{"compound": "Zr₇C₂N₅", "space_group": "C2/m", "system": "point defect Hᵢ⁰, 42-atom cell, from the pure elements", "method": "PET-OMat-S (machine-learned potential)", "ΔE_f [eV]": 0.97}
{"compound": "Cd₆SSe₂Te₃", "space_group": "P-4m2", "system": "point defect Cd(Te)⁰ (site 1 of 2), 24-atom cell, from the pure elements", "method": "AM05", "remark": "doubtful: it includes the strain energy of another functional's geometry", "ΔE_f [eV]": 3.03}
{"compound": "platinum sesquisulfide", "space_group": "R-3m", "system": "point defect V(Pt)⁰ (3-fold site), 40-atom cell, Pt-rich", "method": "rVV10", "ΔE_f [eV]": 2.26}
{"compound": "Hf4Ru7Ge6", "space_group": "Im-3m", "system": "neutral Ru-on-Hf antisite, 34-atom cell, from the pure elements", "method": "PET-OMAD-S (machine-learned potential)", "ΔE_f [eV]": 3.91}
{"compound": "ordered W₀.₇₅Mo₀.₂₅S₀.₂₅Se₁.₇₅", "space_group": "Pm", "system": "point defect W(Se)⁰ (site 4 of 7), 24-atom cell, from the pure elements", "method": "rVV10", "remark": "doubtful", "ΔE_f [eV]": 5.59}
{"compound": "intermetallic Nb₆PdGa", "space_group": "Pm-3", "system": "point defect Pd(Ga)⁰, 32-atom cell, from the pure elements", "method": "r2SCAN", "ΔE_f [eV]": -0.10}
{"compound": "Hf3Se2", "system": "neutral Hf vacancy (10-fold site) in a sheet, 20-atom cell, Hf-rich", "method": "N12", "ΔE_f [eV]": 4.05}
{"compound": "HfPd14Ag", "space_group": "P4/mmm", "system": "neutral Pd vacancy (site 3 of 5), 32-atom cell, from the pure elements", "method": "r²SCAN+SOC", "ΔE_f [eV]": 1.47}